Computed values

[rev-vdW-DF2] incoming H atom adsorbed on Mo(321) with 1.8 C6H6 per nm² already on the surface, 1.67 nm² cell: minimum bond length from adsorbed-species hydrogen to surface molybdenum = 1.91 Å